Relaxed structures from a DFT study of Y on Al's site in Ga3AlAs4 (P-43m)

They can include metastable forms and reference structures, such as a clean host or a free molecule. Learned potentials proposed many of the starting structures, and made any amorphous part.

A periodic cell (Al5As24Ga18Y), relaxed in r2SCAN with forces of up to 0.14 eV/Å left:
48
Lattice="-5.6712 -5.6712 5.6712 -5.6712 5.6712 5.6712 -5.6712 0 -11.3425" pbc="T T T"
As -7.06 1.38 -7.117
Y -11.347 -5.625 -5.657
Ga -8.447 -2.776 -5.665
Al -5.642 0.006 -5.698
Ga -8.465 2.777 -5.684
As -7.039 -1.371 -4.251
As -9.923 1.414 -4.252
As -9.77 -4.086 -4.097
As -12.882 4.091 -4.13
Ga -14.143 -0.021 -2.858
Ga -2.882 0.005 -2.889
Ga -11.337 -2.773 -2.782
Ga -5.667 -2.829 -2.832
Ga -8.508 0.001 -2.842
Ga -11.345 2.775 -2.782
As -7.067 -4.231 -1.38
As -9.928 -1.36 -1.375
As -4.243 -1.425 -1.423
As -12.767 1.379 -1.371
As -7.091 1.427 -1.438
As -9.914 4.24 -1.421
Al -5.669 0.01 -0.056
Ga -8.508 -2.811 -0.002
Ga -8.509 2.822 -0.004
Al -11.348 0.008 0.055
As -9.945 -4.229 1.38
As -12.774 -1.425 1.421
As -7.088 -1.36 1.37
As -9.925 1.427 1.435
As -4.245 1.38 1.369
As -7.104 4.238 1.417
Ga -11.35 -2.829 2.828
Ga -5.678 -2.773 2.777
Ga -8.507 0.002 2.838
Ga -5.67 2.778 2.778
Ga -14.132 0.007 2.886
Ga -2.876 -0.025 2.857
As -7.234 -4.095 4.094
As -4.147 4.106 4.135
As -9.972 -1.373 4.247
As -7.09 1.413 4.248
As -4.278 -1.419 4.279
Ga -8.563 -2.78 5.656
Al -11.372 0.001 5.698
Al -5.673 0.011 5.672
Ga -8.555 2.772 5.676
As -7.07 -1.419 7.064
As -9.957 1.379 7.114

A periodic cell (Al5As24Ga18Y, charge +2), relaxed in r2SCAN with forces of up to 0.16 eV/Å left:
48
Lattice="-5.6712 -5.6712 5.6712 -5.6712 5.6712 5.6712 -5.6712 0 -11.3425" pbc="T T T"
As -9.945 -1.477 -7.06
As -7.15 1.392 -7.091
Ga -8.417 -2.839 -5.701
Al -5.698 -0.013 -5.722
Ga -8.55 2.846 -5.682
Y -11.365 -5.064 -5.645
As -9.933 1.403 -4.27
As -4.32 1.424 -4.346
As -12.75 4.257 -4.262
As -7.055 -1.413 -4.227
As -9.561 -4.046 -3.875
Ga -2.959 -0.121 -2.991
Ga -8.522 -0.003 -2.869
Ga -11.339 2.825 -2.865
Ga -5.678 2.798 -2.861
Ga -14.158 -0.072 -2.831
Ga -11.38 -2.816 -2.742
As -9.912 -1.378 -1.391
As -4.259 -1.441 -1.414
As -12.731 1.38 -1.443
As -7.097 1.397 -1.435
As -9.937 4.205 -1.394
Ga -8.506 -2.828 -0.003
Al -11.345 0.006 0.041
Al -5.667 0.006 -0.036
Ga -8.506 2.78 -0.004
As -12.757 -1.445 1.412
As -7.105 -1.388 1.399
As -9.918 1.402 1.434
As -4.28 1.389 1.441
As -7.082 4.202 1.393
Ga -5.623 -2.824 2.744
Ga -2.862 -0.073 2.828
Ga -8.491 -0.002 2.865
Ga -11.336 2.799 2.855
Ga -5.671 2.837 2.867
Ga -14.055 -0.127 2.979
As -7.437 -4.055 3.873
As -9.966 -1.408 4.221
As -12.698 1.426 4.339
As -7.075 1.402 4.263
Ga -8.595 -2.832 5.678
Al -11.325 -0.019 5.717
Al -5.672 -0.02 5.673
Ga -8.472 2.833 5.668
As -7.069 -1.482 7.059
As -9.867 1.387 7.082
As -9.951 -1.386 9.944

A periodic cell (Al5As24Ga18Y, charge +2, atomic moments summing to 1.2 μB), relaxed in r2SCAN with forces of up to 0.11 eV/Å left:
48
Lattice="-5.6712 -5.6712 5.6712 -5.6712 5.6712 5.6712 -5.6712 0 -11.3425" pbc="T T T"
As -7.085 1.384 -7.101
Ga -8.42 -2.783 -5.703
Al -5.651 -0.01 -5.7
Ga -8.497 2.8 -5.676
Y -11.367 -5.397 -5.638
As -9.923 1.402 -4.256
As -7.04 -1.385 -4.237
As -9.638 -4.012 -3.967
Ga -2.906 -0.084 -2.914
Ga -8.505 0 -2.854
Ga -11.369 -2.772 -2.756
Ga -14.162 -0.027 -2.841
Ga -11.333 2.788 -2.811
Ga -5.675 2.816 -2.841
As -7.064 -4.233 -1.383
As -9.908 -1.364 -1.378
As -4.262 -1.443 -1.415
As -12.755 1.376 -1.403
As -7.091 1.409 -1.433
As -9.919 4.216 -1.406
Ga -8.506 -2.827 -0.005
Al -11.347 0.005 0.048
Al -5.666 0.01 -0.042
Ga -8.506 2.79 -0.003
As -9.947 -4.235 1.376
As -12.755 -1.449 1.413
As -7.107 -1.369 1.377
As -9.922 1.41 1.43
As -4.253 1.387 1.4
As -7.098 4.214 1.402
Ga -5.638 -2.78 2.751
Ga -8.505 0 2.849
Ga -2.863 -0.023 2.842
Ga -11.337 2.818 2.832
Ga -5.679 2.799 2.813
Ga -14.106 -0.085 2.908
As -7.362 -4.021 3.965
As -9.977 -1.382 4.229
As -4.201 4.16 4.192
As -4.273 -1.437 4.274
As -7.086 1.402 4.251
Ga -8.587 -2.775 5.683
Al -11.369 -0.014 5.695
Al -5.673 0.014 5.673
Ga -8.529 2.788 5.661
As -7.072 -1.436 7.068
As -9.933 1.378 7.092
As -7.17 4.128 7.169

A periodic cell (Al5As24Ga18Y, charge -2, atomic moments summing to 0.8 μB), relaxed in r2SCAN with forces of up to 0.15 eV/Å left:
48
Lattice="-5.6712 -5.6712 5.6712 -5.6712 5.6712 5.6712 -5.6712 0 -11.3425" pbc="T T T"
As -7.067 1.387 -7.128
Ga -8.455 -2.785 -5.664
Al -5.657 0.014 -5.708
Ga -8.47 2.794 -5.695
Y -11.37 -5.624 -5.626
As -7.046 -1.359 -4.259
As -9.93 1.415 -4.267
As -9.738 -4.106 -4.082
Ga -14.123 -0.024 -2.869
Ga -2.9 -0.004 -2.909
Ga -11.321 -2.788 -2.799
Ga -5.68 -2.819 -2.835
Ga -8.508 0.016 -2.849
Ga -11.344 2.774 -2.787
As -7.048 -4.232 -1.364
As -9.919 -1.36 -1.381
As -4.253 -1.423 -1.423
As -12.763 1.373 -1.369
As -7.089 1.434 -1.434
As -9.924 4.251 -1.418
Ga -8.505 -2.814 -0.002
Al -5.676 0.009 -0.05
Ga -8.511 2.839 -0.008
Al -11.339 0.003 0.053
As -9.96 -4.234 1.364
As -12.76 -1.426 1.424
As -7.094 -1.359 1.378
As -9.929 1.439 1.43
As -4.247 1.383 1.371
As -7.099 4.242 1.41
Ga -11.334 -2.825 2.83
Ga -5.678 -2.786 2.786
Ga -8.51 0.015 2.838
Ga -5.668 2.785 2.791
Ga -14.107 -0.002 2.904
Ga -2.894 -0.024 2.868
As -7.247 -4.118 4.071
As -4.144 4.138 4.127
As -9.966 -1.366 4.254
As -4.29 -1.423 4.29
As -7.082 1.408 4.256
Ga -8.544 -2.796 5.642
Al -11.36 0.001 5.705
Al -5.675 0 5.673
Ga -8.56 2.764 5.677
As -7.056 -1.43 7.054
As -9.953 1.371 7.123
As -7.241 4.084 7.238

A periodic cell (Al5As24Ga18Y, charge -4), relaxed in r2SCAN with forces of up to 0.10 eV/Å left:
48
Lattice="-5.6712 -5.6712 5.6712 -5.6712 5.6712 5.6712 -5.6712 0 -11.3425" pbc="T T T"
As -7.081 1.378 -7.144
Ga -8.472 -2.813 -5.664
Al -5.674 0.021 -5.717
Ga -8.471 2.812 -5.712
Y -11.37 -5.618 -5.601
As -12.698 -1.456 -4.312
As -7.066 -1.342 -4.272
As -9.94 1.431 -4.285
As -9.714 -4.139 -4.057
Ga -14.083 -0.045 -2.889
Ga -8.521 0.031 -2.862
Ga -2.917 -0.012 -2.931
Ga -11.313 -2.807 -2.803
Ga -5.703 -2.801 -2.846
Ga -11.347 2.789 -2.798
As -9.915 -1.352 -1.383
As -4.267 -1.42 -1.427
As -12.754 1.365 -1.37
As -7.096 1.439 -1.439
As -9.933 4.26 -1.411
As -7.02 -4.223 -1.338
Al -5.691 0.008 -0.054
Ga -8.508 -2.811 -0.002
Ga -8.514 2.848 -0.01
Al -11.329 0.003 0.059
As -9.976 -4.235 1.347
As -12.749 -1.427 1.428
As -7.102 -1.353 1.383
As -4.257 1.381 1.37
As -9.929 1.452 1.438
As -7.094 4.247 1.401
As -1.586 -1.563 1.566
Ga -11.316 -2.822 2.838
Ga -5.681 -2.805 2.783
Ga -8.504 0.029 2.844
Ga -5.665 2.799 2.802
Ga -14.072 -0.011 2.94
Ga -2.928 -0.038 2.881
As -7.245 -4.156 4.062
As -9.955 -1.354 4.262
As -4.314 -1.445 4.309
As -7.069 1.412 4.266
Ga -8.528 -2.816 5.633
Al -11.34 0.004 5.717
Al -5.672 -0.006 5.672
Ga -8.568 2.763 5.677
As -9.935 1.354 7.139
As -9.82 -1.487 9.799

A periodic cell (Al5As24Ga18Y, charge -3, atomic moments summing to 0.4 μB), relaxed in r2SCAN with forces of up to 0.11 eV/Å left:
48
Lattice="-5.6712 -5.6712 5.6712 -5.6712 5.6712 5.6712 -5.6712 0 -11.3425" pbc="T T T"
As -7.063 1.371 -7.145
Ga -8.457 -2.795 -5.674
Al -5.66 0.01 -5.725
Ga -8.452 2.797 -5.716
As -7.051 -1.356 -4.273
As -9.924 1.424 -4.284
As -9.719 -4.135 -4.088
Ga -14.104 -0.037 -2.873
Ga -8.513 0.023 -2.864
Ga -2.895 -0.012 -2.922
Ga -11.313 -2.804 -2.817
Ga -5.691 -2.823 -2.849
Ga -11.334 2.785 -2.802
As -7.031 -4.224 -1.35
As -9.916 -1.369 -1.394
As -4.253 -1.432 -1.432
As -12.744 1.37 -1.378
As -7.083 1.431 -1.448
As -9.916 4.243 -1.421
Al -5.672 0.004 -0.058
Ga -8.504 -2.818 -0.009
Al -11.332 -0.007 0.044
Ga -8.504 2.821 -0.017
As -9.961 -4.24 1.342
As -12.744 -1.446 1.419
As -7.095 -1.354 1.369
As -9.929 1.441 1.425
As -4.248 1.382 1.361
As -7.091 4.235 1.396
Ga -11.309 -2.841 2.827
Ga -5.667 -2.776 2.768
Ga -8.501 0.022 2.832
Ga -5.657 2.804 2.793
Ga -14.082 -0.008 2.91
Ga -2.902 -0.035 2.859
As -7.249 -4.115 4.048
As -9.959 -1.357 4.248
As -7.074 1.41 4.245
As -4.294 -1.417 4.292
Ga -8.537 -2.788 5.634
Y -5.713 -5.609 5.705
Al -11.343 0 5.707
Al -5.673 0.002 5.663
Ga -8.559 2.761 5.672
As -7.043 -1.425 7.041
As -9.939 1.355 7.124
As -7.244 4.095 7.228
As -9.813 -1.506 9.808

A periodic cell (Al5As24Ga18Y, charge -1, atomic moments summing to 0.4 μB), relaxed in r2SCAN with forces of up to 0.17 eV/Å left:
48
Lattice="-5.6712 -5.6712 5.6712 -5.6712 5.6712 5.6712 -5.6712 0 -11.3425" pbc="T T T"
As -7.048 1.367 -7.135
Ga -8.446 -2.772 -5.672
Al -5.639 0.003 -5.712
Ga -8.447 2.768 -5.699
As -7.035 -1.366 -4.259
As -9.922 1.416 -4.266
As -9.758 -4.106 -4.109
Ga -14.132 -0.03 -2.86
Ga -8.51 0.009 -2.853
Ga -2.875 0.003 -2.895
Ga -11.331 -2.779 -2.803
Ga -11.342 2.784 -2.797
Ga -5.669 2.831 -2.843
As -7.055 -4.229 -1.375
As -9.921 -1.369 -1.386
As -4.238 -1.438 -1.435
As -12.758 1.38 -1.378
As -7.085 1.421 -1.44
As -9.906 4.232 -1.426
Al -5.657 -0.001 -0.061
Ga -8.506 -2.823 -0.007
Al -11.346 -0.002 0.041
Ga -8.503 2.81 -0.008
As -9.951 -4.232 1.369
As -12.765 -1.439 1.414
As -7.089 -1.361 1.361
As -9.926 1.424 1.423
As -4.241 1.38 1.355
As -7.097 4.235 1.407
Ga -5.675 -2.767 2.772
Ga -8.499 0.009 2.832
Ga -2.869 -0.032 2.836
Ga -11.342 2.832 2.826
Ga -5.662 2.784 2.775
Ga -14.119 0.004 2.881
As -7.235 -4.097 4.087
As -4.134 4.11 4.136
As -9.973 -1.363 4.238
As -7.083 1.414 4.244
As -4.271 -1.406 4.27
Ga -8.558 -2.766 5.645
Y -5.67 -5.622 5.666
Al -11.361 0.003 5.699
Al -5.667 0.009 5.659
Ga -8.554 2.769 5.677
As -7.062 -1.405 7.051
As -9.952 1.369 7.118
As -7.2 4.105 7.19

A periodic cell (Al5As24Ga18Y, charge +1, atomic moments summing to 0.6 μB), relaxed in r2SCAN with forces of up to 0.14 eV/Å left:
48
Lattice="-5.6712 -5.6712 5.6712 -5.6712 5.6712 5.6712 -5.6712 0 -11.3425" pbc="T T T"
As -9.945 -1.447 -7.067
As -7.112 1.391 -7.107
Ga -8.424 -2.801 -5.691
Al -5.673 0 -5.716
Ga -8.517 2.81 -5.682
Y -11.359 -5.298 -5.638
As -9.928 1.399 -4.262
As -7.041 -1.392 -4.242
As -12.805 4.171 -4.204
As -9.624 -4.04 -3.95
Ga -2.93 -0.072 -2.949
Ga -8.512 -0.006 -2.858
Ga -5.675 2.818 -2.859
Ga -11.363 -2.79 -2.76
Ga -14.157 -0.047 -2.839
Ga -11.341 2.791 -2.827
As -7.045 -4.243 -1.353
As -9.919 -1.37 -1.382
As -4.252 -1.436 -1.414
As -12.748 1.379 -1.408
As -7.092 1.412 -1.443
As -9.929 4.216 -1.407
Ga -8.505 -2.82 -0.003
Al -11.344 0.009 0.049
Al -5.668 0.013 -0.047
Ga -8.507 2.795 -0.005
As -9.967 -4.244 1.346
As -12.764 -1.44 1.411
As -7.093 -1.372 1.381
As -9.92 1.413 1.438
As -4.264 1.387 1.409
As -7.091 4.214 1.403
Ga -5.649 -2.795 2.757
Ga -2.867 -0.052 2.839
Ga -5.671 2.804 2.829
Ga -14.082 -0.076 2.943
Ga -8.5 -0.006 2.852
Ga -11.337 2.82 2.85
As -7.365 -4.06 3.954
As -9.974 -1.392 4.235
As -4.229 4.202 4.218
As -7.083 1.399 4.255
Ga -8.587 -2.805 5.67
Al -11.346 -0.007 5.711
Al -5.676 -0.01 5.673
Ga -8.508 2.798 5.67
As -7.079 -1.451 7.065
As -9.909 1.387 7.099

A periodic cell (Al11As48Ga36Y), relaxed in r2SCAN:
96
Lattice="5.6712 11.3425 5.6712 5.6712 5.6712 -11.3425 -5.6712 11.3425 -5.6712" pbc="T T T"
Y 0.007 16.999 -17.004
As 1.414 15.596 -12.76
Al 0.012 11.346 -11.335
Ga -2.838 14.173 -11.335
Ga 2.839 14.179 -11.345
Al 0 17.013 -11.343
Ga 2.836 19.854 -11.337
As 4.255 9.927 -9.927
As 1.426 12.761 -9.926
As -1.417 15.596 -9.928
As 4.257 15.589 -9.926
As 1.418 18.429 -9.928
As 4.256 21.273 -9.925
Ga 0.008 8.501 -8.51
Ga 5.678 8.557 -8.458
Ga 2.837 11.34 -8.506
Ga -0.003 14.169 -8.516
Ga 5.675 14.174 -8.503
Ga 2.841 17.01 -8.513
Ga 5.67 19.851 -8.508
Ga 2.833 22.676 -8.499
Ga 5.659 25.47 -8.458
As 4.254 7.086 -7.089
As 1.415 9.925 -7.088
As -1.418 12.758 -7.089
As 4.251 12.757 -7.089
As 1.424 15.58 -7.109
As 7.09 15.593 -7.086
As 4.259 18.427 -7.093
As 1.412 21.263 -7.084
As 7.062 21.301 -7.1
As 7.086 9.965 -7.046
As 4.243 24.068 -7.05
Al 0.006 5.677 -5.66
Ga 2.827 8.497 -5.674
Al 0 11.342 -5.672
Ga 8.453 14.122 -5.659
Ga -2.786 14.228 -5.665
Ga 2.835 14.174 -5.673
Al 0.025 17.01 -5.707
Al 5.673 17.011 -5.674
Ga 2.844 19.849 -5.678
Ga 8.463 19.895 -5.68
Al 5.635 11.338 -5.647
As -1.417 9.925 -4.258
As 1.415 12.758 -4.254
As -1.374 15.637 -4.257
As 4.258 15.592 -4.259
As 1.437 18.396 -4.296
As 7.092 18.426 -4.259
As 4.295 21.254 -4.285
As 1.417 7.09 -4.246
As 4.234 9.909 -4.248
As 7.046 12.724 -4.234
As -4.112 12.907 -4.113
As 9.771 15.449 -4.105
Ga 0.012 19.795 -2.889
Ga 2.887 22.676 -2.889
Ga 2.837 5.669 -2.835
Ga -0.002 8.507 -2.833
Ga 5.67 8.503 -2.837
Ga -2.791 11.349 -2.792
Ga 2.83 11.339 -2.831
Ga 0.006 14.183 -2.836
Ga 5.664 14.178 -2.827
Ga -2.832 17.013 -2.833
Ga 2.843 17.005 -2.839
Ga 8.454 17.003 -2.784
As 1.566 21.121 -1.571
As 1.416 4.255 -1.417
As -1.418 7.084 -1.418
As 4.254 7.086 -1.42
As 1.417 9.918 -1.415
As -1.387 12.766 -1.388
As 4.249 12.756 -1.413
As 1.418 15.601 -1.416
As 7.056 15.584 -1.374
As -1.416 18.432 -1.417
As 4.291 18.4 -1.429
Al 0.001 5.671 0
Ga 2.839 8.502 0.002
Al 0.002 11.329 0.001
Al 5.669 11.34 0.001
Ga 2.834 14.179 -0.002
Al 0 17.015 0
Ga 2.883 19.8 -0.012
As 1.419 7.083 1.419
As 4.257 9.922 1.418
As 1.39 12.764 1.39
As 7.084 12.756 1.419
As 4.242 15.63 1.389
As 1.415 18.434 1.416
Ga 2.795 11.347 2.794
Ga 5.662 14.224 2.79
Ga 2.833 17.017 2.832
As 4.121 12.895 4.121

A periodic cell (Al5As24Ga18Y), relaxed in HSE06 with forces of up to 0.11 eV/Å left:
48
Lattice="-5.6712 -5.6712 5.6712 -5.6712 5.6712 5.6712 -5.6712 0 -11.3425" pbc="T T T"
As -7.06 1.384 -7.116
Y -11.351 -5.631 -5.658
Ga -8.448 -2.774 -5.662
Al -5.646 0.006 -5.696
Ga -8.462 2.777 -5.68
As -9.925 1.411 -4.255
As -7.042 -1.372 -4.249
As -9.757 -4.083 -4.085
Ga -14.141 -0.018 -2.86
Ga -2.885 0.004 -2.895
Ga -11.333 -2.772 -2.783
Ga -5.665 -2.829 -2.833
Ga -8.507 0.004 -2.841
Ga -11.344 2.774 -2.782
As -7.066 -4.231 -1.381
As -9.924 -1.364 -1.377
As -4.245 -1.422 -1.425
As -12.768 1.382 -1.371
As -7.089 1.427 -1.435
As -9.917 4.241 -1.419
Al -5.67 0.009 -0.05
Ga -8.506 -2.814 -0.002
Al -11.346 0.007 0.049
Ga -8.509 2.824 -0.003
As -9.947 -4.23 1.379
As -12.77 -1.423 1.421
As -7.091 -1.363 1.374
As -9.926 1.426 1.431
As -4.247 1.384 1.37
As -7.1 4.239 1.414
Ga -11.35 -2.829 2.828
Ga -5.681 -2.773 2.777
Ga -8.509 0.004 2.838
Ga -5.671 2.778 2.78
Ga -14.128 0.004 2.89
Ga -2.878 -0.02 2.859
As -7.249 -4.088 4.081
As -4.131 4.095 4.124
As -9.972 -1.374 4.247
As -4.275 -1.419 4.276
As -7.089 1.411 4.251
Ga -8.563 -2.778 5.655
Al -11.369 0.003 5.695
Al -5.673 0.005 5.671
Ga -8.557 2.774 5.673
As -7.071 -1.419 7.065
As -9.956 1.383 7.113
As -7.225 4.081 7.226

A periodic cell (Al5As24Ga18Y, charge +2), relaxed in HSE06 with forces of up to 0.19 eV/Å left:
48
Lattice="-5.6712 -5.6712 5.6712 -5.6712 5.6712 5.6712 -5.6712 0 -11.3425" pbc="T T T"
As -9.948 -1.459 -7.057
As -7.148 1.376 -7.085
Ga -8.419 -2.841 -5.717
Al -5.694 -0.021 -5.716
Ga -8.554 2.848 -5.696
Y -11.359 -5.074 -5.643
As -9.939 1.417 -4.274
As -4.325 1.428 -4.339
As -12.724 4.274 -4.285
As -7.069 -1.415 -4.228
As -9.566 -4.035 -3.886
Ga -2.952 -0.113 -2.981
Ga -8.529 0.007 -2.873
Ga -11.354 2.827 -2.866
Ga -5.68 2.806 -2.852
Ga -14.17 -0.085 -2.825
Ga -11.394 -2.822 -2.749
As -9.912 -1.388 -1.404
As -4.253 -1.445 -1.409
As -12.73 1.361 -1.444
As -7.098 1.395 -1.427
As -9.941 4.203 -1.4
Ga -8.506 -2.83 -0.003
Al -11.343 -0.007 0.039
Al -5.667 -0.005 -0.035
Ga -8.505 2.791 -0.002
As -12.762 -1.45 1.408
As -7.104 -1.397 1.41
As -9.917 1.399 1.427
As -4.28 1.369 1.443
As -7.077 4.203 1.401
Ga -5.605 -2.829 2.75
Ga -2.848 -0.086 2.822
Ga -11.332 2.809 2.844
Ga -8.484 0.007 2.869
Ga -5.657 2.837 2.868
Ga -14.062 -0.12 2.97
As -7.429 -4.045 3.884
As -9.955 -1.406 4.224
As -12.696 1.433 4.328
As -7.072 1.417 4.269
As -4.304 4.3 4.293
Ga -8.597 -2.836 5.694
Al -11.333 -0.024 5.71
Al -5.675 -0.01 5.673
Ga -8.469 2.838 5.685
As -7.069 -1.47 7.054
As -9.871 1.368 7.076

A periodic cell (Al5As24Ga18Y, charge -2, net moment 2 μB), relaxed in HSE06 with forces of up to 0.15 eV/Å left:
48
Lattice="-5.6712 -5.6712 5.6712 -5.6712 5.6712 5.6712 -5.6712 0 -11.3425" pbc="T T T"
As -7.061 1.381 -7.126
Ga -8.459 -2.793 -5.664
Al -5.651 0.01 -5.706
Ga -8.473 2.793 -5.701
Y -11.37 -5.63 -5.629
As -7.047 -1.362 -4.262
As -9.93 1.422 -4.266
As -9.752 -4.118 -4.092
Ga -14.126 -0.027 -2.867
Ga -8.511 0.012 -2.851
Ga -2.895 -0.002 -2.909
Ga -11.322 -2.788 -2.8
Ga -5.677 -2.816 -2.836
Ga -11.351 2.777 -2.789
As -7.049 -4.228 -1.366
As -9.924 -1.359 -1.379
As -4.247 -1.421 -1.424
As -12.762 1.365 -1.367
As -7.094 1.435 -1.438
As -9.922 4.246 -1.424
Al -5.679 0.007 -0.057
Ga -8.505 -2.808 -0.002
Ga -8.51 2.838 -0.005
Al -11.34 0.001 0.059
As -9.958 -4.229 1.366
As -12.769 -1.429 1.422
As -7.09 -1.359 1.378
As -9.925 1.437 1.435
As -4.249 1.376 1.365
As -7.095 4.238 1.416
Ga -11.338 -2.823 2.83
Ga -5.68 -2.788 2.789
Ga -8.505 0.013 2.841
Ga -5.657 2.788 2.794
Ga -14.11 0 2.902
Ga -2.893 -0.023 2.867
As -7.239 -4.127 4.083
As -9.966 -1.367 4.254
As -4.291 -1.424 4.292
As -7.08 1.418 4.257
Ga -8.544 -2.796 5.645
Al -11.364 0 5.703
Al -5.673 0.005 5.671
Ga -8.558 2.772 5.681
As -7.053 -1.427 7.049
As -9.955 1.369 7.121
As -7.232 4.102 7.227
As -9.825 -1.518 9.814

A periodic cell (Al5As24Ga18Y, charge -4), relaxed in HSE06:
48
Lattice="-5.6712 -5.6712 5.6712 -5.6712 5.6712 5.6712 -5.6712 0 -11.3425" pbc="T T T"
As -7.073 1.38 -7.139
Ga -8.47 -2.813 -5.667
Al -5.669 0.017 -5.714
Ga -8.478 2.81 -5.714
Y -11.378 -5.619 -5.599
As -12.7 -1.454 -4.312
As -7.063 -1.35 -4.27
As -9.942 1.434 -4.28
As -9.718 -4.149 -4.07
Ga -14.087 -0.04 -2.886
Ga -8.52 0.028 -2.862
Ga -2.915 -0.014 -2.933
Ga -11.31 -2.809 -2.809
Ga -5.695 -2.803 -2.843
Ga -11.355 2.79 -2.801
As -9.919 -1.355 -1.385
As -4.26 -1.419 -1.424
As -12.751 1.36 -1.367
As -7.098 1.44 -1.44
As -9.933 4.254 -1.418
As -7.025 -4.22 -1.341
Al -5.693 0.006 -0.056
Ga -8.507 -2.805 -0.002
Ga -8.512 2.849 -0.008
Al -11.328 -0.001 0.063
As -9.975 -4.228 1.349
As -12.758 -1.432 1.422
As -7.101 -1.353 1.386
As -4.258 1.376 1.365
As -9.926 1.452 1.437
As -7.087 4.242 1.408
As -1.59 -1.555 1.564
Ga -11.324 -2.82 2.836
Ga -5.682 -2.803 2.788
Ga -8.504 0.03 2.846
Ga -5.653 2.803 2.808
Ga -14.073 -0.014 2.936
Ga -2.925 -0.027 2.882
As -7.241 -4.165 4.066
As -9.954 -1.361 4.26
As -4.311 -1.441 4.307
As -7.069 1.42 4.264
Ga -8.526 -2.82 5.634
Al -11.344 0.002 5.712
Al -5.673 -0.002 5.671
Ga -8.567 2.765 5.678
As -9.941 1.356 7.137
As -9.824 -1.47 9.812

A periodic cell (Al5As24Ga18Y, charge -3, net moment 1 μB), relaxed in HSE06 with forces of up to 0.13 eV/Å left:
48
Lattice="-5.6712 -5.6712 5.6712 -5.6712 5.6712 5.6712 -5.6712 0 -11.3425" pbc="T T T"
As -7.06 1.372 -7.148
Ga -8.457 -2.8 -5.672
Al -5.657 0.011 -5.723
Ga -8.455 2.795 -5.716
As -7.047 -1.36 -4.271
As -9.93 1.429 -4.286
As -9.734 -4.148 -4.102
Ga -5.681 -2.828 -2.852
Ga -14.109 -0.04 -2.871
Ga -8.516 0.024 -2.868
Ga -2.89 -0.01 -2.919
Ga -11.309 -2.803 -2.819
Ga -11.339 2.789 -2.802
As -15.489 -1.498 -1.52
As -7.027 -4.225 -1.356
As -9.913 -1.37 -1.393
As -4.251 -1.428 -1.435
As -12.747 1.368 -1.38
As -7.09 1.427 -1.444
As -9.914 4.243 -1.424
Al -5.671 0.005 -0.056
Ga -8.503 -2.824 -0.009
Al -11.334 -0.007 0.043
Ga -8.503 2.823 -0.012
As -9.965 -4.237 1.351
As -12.752 -1.443 1.416
As -7.099 -1.355 1.367
As -9.924 1.434 1.422
As -4.242 1.382 1.357
As -7.086 4.234 1.404
Ga -11.324 -2.841 2.828
Ga -5.672 -2.776 2.77
Ga -8.493 0.027 2.838
Ga -5.646 2.807 2.795
Ga -14.086 -0.003 2.906
Ga -2.9 -0.036 2.857
As -7.241 -4.122 4.058
As -9.962 -1.357 4.24
As -4.292 -1.423 4.292
As -7.068 1.421 4.252
Ga -8.538 -2.782 5.63
Y -5.721 -5.619 5.707
Al -11.343 -0.001 5.707
Al -5.672 -0.002 5.662
Ga -8.558 2.772 5.672
As -7.043 -1.427 7.042
As -9.94 1.359 7.123
As -7.235 4.105 7.22

A periodic cell (Al5As24Ga18Y, charge -1, net moment 1 μB), relaxed in HSE06 with forces of up to 0.12 eV/Å left:
48
Lattice="-5.6712 -5.6712 5.6712 -5.6712 5.6712 5.6712 -5.6712 0 -11.3425" pbc="T T T"
As -7.052 1.374 -7.133
Ga -8.443 -2.773 -5.672
Al -5.644 0.004 -5.712
Ga -8.45 2.773 -5.696
As -7.036 -1.371 -4.258
As -9.919 1.411 -4.266
As -9.746 -4.096 -4.099
Ga -14.132 -0.028 -2.862
Ga -8.505 0.01 -2.851
Ga -2.877 0.002 -2.899
Ga -11.326 -2.777 -2.8
Ga -11.338 2.781 -2.795
Ga -5.669 2.83 -2.848
As -7.054 -4.231 -1.375
As -9.918 -1.371 -1.387
As -4.242 -1.431 -1.434
As -12.757 1.38 -1.38
As -7.083 1.425 -1.439
As -9.907 4.235 -1.425
Al -5.661 0.002 -0.056
Ga -8.505 -2.824 -0.008
Al -11.345 -0.001 0.038
Ga -8.503 2.813 -0.008
As -9.951 -4.233 1.366
As -12.762 -1.437 1.414
As -7.091 -1.363 1.364
As -9.927 1.426 1.421
As -4.24 1.382 1.357
As -7.094 4.234 1.406
Ga -5.675 -2.766 2.769
Ga -8.502 0.01 2.83
Ga -2.873 -0.029 2.843
Ga -11.339 2.832 2.829
Ga -5.66 2.785 2.777
Ga -14.117 0.005 2.882
As -7.248 -4.088 4.072
As -4.124 4.104 4.123
As -9.971 -1.367 4.235
As -7.083 1.409 4.241
As -4.272 -1.409 4.269
Ga -8.559 -2.766 5.644
Y -5.678 -5.627 5.667
Al -11.357 0.003 5.698
Al -5.668 0.004 5.66
Ga -8.554 2.772 5.67
As -7.063 -1.409 7.055
As -9.949 1.373 7.113
As -7.219 4.089 7.211
